Calculated properties

formula; symmetry; functional; electrons per atom (filled shells, Y 4d); band centre from the Fermi level (filled shells, Y 4d) [eV]; electrons per atom (filled shells, Pd 4d); band centre from the Fermi level (filled shells, Pd 4d) [eV]; electrons per atom (filled shells, N 2p); band centre from the Fermi level (filled shells, N 2p) [eV]
Y6Pd2N; P21/c; r²SCAN; 1.9; -1.73; 9.2; -3.54; 4.2; -3.80